{"compound": "ordered Hf0.4Zr0.6N", "space_group": "No. 139", "system": "V_N (q = 0) defect (next to 1 Hf and 5 Zr), 50-atom simulation cell, with respect to the elemental phases", "method": "DFT (PBEsol)", "energy of formation [eV]": 3.40}
{"compound": "Ca2Pt4Zn3Sn", "space_group": "P-4m2", "system": "neutral Zn vacancy (8-fold site), 30-atom cell, from the pure elements", "method": "PET-MAD-S 1.6 (machine-learned potential)", "energy of formation [eV]": 1.30}